formula, symmetry, case, functional, holes' conductivity mass on HSE06's bands [mₑ]
Bi₂OSe₂, P4/nmm, carriers: holes, "a thermal average over PBEsol's bands (fitted to HSE06's, with spin-orbit coupling)", 0.322
Be₃Se₄Zn, Pmm2, carriers: holes, "a thermal average over PBEsol's bands (fitted to HSE06's, with spin-orbit coupling)", 0.568
BSe₃W, P3̄m1, carriers: holes, "a thermal average over PBEsol's bands (fitted to HSE06's, with spin-orbit coupling)", 0.653
zirconium diiodide, P6₃/mmc, carriers: holes, "a thermal average over PBEsol's bands (fitted to HSE06's, with spin-orbit coupling)", 0.469
cadmium silicon phosphide, I4̄2d, carriers: holes, "a thermal average over PBEsol's bands (fitted to HSE06's, with spin-orbit coupling)", 0.463
gallium selenide, P6̄m2, -, "a thermal average over PBEsol's bands (fitted to HSE06's, with spin-orbit coupling)", 0.360
silicon, -, -, "a thermal average over PBEsol's bands (fitted to HSE06's, with spin-orbit coupling)", 0.380
boron nitride, F4̄3m, carriers: holes, "a thermal average over PBEsol's bands (fitted to HSE06's, with spin-orbit coupling)", 0.740